Computed values

formula & system & theory & remark & result \\
\hline
half-monolayer (2×1) phase of O in triply coordinated sites on Mo(110) & surface Mo atom (bonded to O and 10 Mo, and to O of the adsorbate; 1.1 Å below the adsorbate-free surface's top heavy atom) beside reacted AlMe2(OiPr) (split into C4H10AlO (on Mo and O) and CH3 (on Mo)), coverage 0.89 per nm² & PBEsol ΔSCF on r2SCAN+rVV10 geometries & its lab check passed, but had no case like this; other products may be lower & Mo 3d5/2 binding energy (referenced to the Fermi level, calibrated to one measured line) 227.97 eV; Mo 3d5/2 binding energy shift relative to the substrate peak 0.07 eV \\
α-cristobalite SiO$_2$ (101) with silanol number α$_{OH}$ = 4.9 nm⁻² (single silanols) & Mo atom (in Cl2H2MoO2; bonded to 2 O and 2 Cl, and to O of the surface) of the adsorbed product of the step O-MoCl3(OH)* + H2O → O-MoCl2(OH)2* + HCl (earlier: MoCl5 binds at O-H and loses Cl as HCl, then H2O replaces the grafted group's Cl with OH, releasing HCl), coverage 0.61 per nm² & PBEsol ΔSCF on r2SCAN+rVV10 geometries & its lab check passed, but had no case like this; its calibration, in a metal, may not carry over; the product may have lower forms; about the mean of a spin-split line; functionals disagree widely; less sure for a transition metal in a compound & Mo 3d5/2 binding energy (referenced to the vacuum level of the adsorbate-free surface, calibrated to one measured line) 237.92 eV \\
clean (110) surface of RuAl & Mo atom (bonded to O and 4 Cl, and to Al and Ru of the surface) of intact adsorbed MoOCl4, coverage 1.00 per nm² & RPBE ΔSCF on r2SCAN+rVV10 geometries & its lab check passed, but had no case like this; its calibration, in a metal, may not carry over; at best metastable, as a reacted form is lower; less sure for a transition metal in a compound & Mo 3d5/2 binding energy (referenced to the Fermi level, calibrated to one measured line) 228.53 eV \\
Si-face 4H-SiC(0001) with 1 ML of H in on-top sites & Mo atom (in ClMoO2; bonded to 2 O and Cl, and to Si of the surface) of the adsorbed product of the step Si-H* + MoO2Cl2 → Si-MoO2Cl* + HCl, coverage 1.02 per nm² & HSE06 ΔSCF on r2SCAN+rVV10 geometries & its lab check passed, but had no case like this; its calibration, in a metal, may not carry over; the product may have lower forms; less sure, as electrons probably drifted into a level that the hole pulls down; less sure for a transition metal in a compound & Mo 3d5/2 binding energy (referenced to the vacuum level of the adsorbate-free surface, calibrated to one measured line) 237.14 eV \\
clean (10$\bar{1}$0) surface of AlN & Mo atom (in ClMoO2; bonded to 2 O and Cl, and to 2 N of the surface) of reacted MoO2Cl2 (split into ClMoO2 (on Al and N) and Cl (on Al)), coverage 1.08 per nm² & r2SCAN ΔSCF on r2SCAN+rVV10 geometries & its lab check passed, but had no case like this; its calibration, in a metal, may not carry over; other products may be lower; less sure, as electrons probably drifted into a level that the hole pulls down; functionals disagree widely; less sure for a transition metal in a compound & Mo 3d5/2 binding energy (referenced to the vacuum level of the adsorbate-free surface, calibrated to one measured line) 236.26 eV \\
hydroxylated ($\bar{1}$11) surface of monoclinic HfO$_2$ with 2.3 terminal and 2.3 bridging OH groups per nm² & Mo atom (in Cl4Mo; bonded to 4 Cl, and to 2 O of the surface) of the adsorbed product of the step O-H* + MoCl5 → O-MoCl4* + HCl, coverage 0.76 per nm² & PBEsol ΔSCF on r2SCAN+rVV10 geometries & its lab check passed, but had no case like this; its calibration, in a metal, may not carry over; the product may have lower forms; about the mean of a spin-split line; functionals disagree widely; less sure for a transition metal in a compound & Mo 3d5/2 binding energy (referenced to the vacuum level of the adsorbate-free surface, calibrated to one measured line) 236.22 eV \\
bare Rh(111) & Mo atom (in MoO2; bonded to 2 O, and to 3 Rh of the surface) of the adsorbed product of the step MoO2Cl* → MoO2* + Cl* (earlier: MoO2Cl2 dissociates at its bond to Cl), coverage 1.01 per nm² & r2SCAN ΔSCF on r2SCAN+rVV10 geometries & its lab check passed, but had no case like this; its calibration, in a metal, may not carry over; the product may have lower forms; less sure for a transition metal in a compound & Mo 3d5/2 binding energy (referenced to the Fermi level, calibrated to one measured line) 228.92 eV \\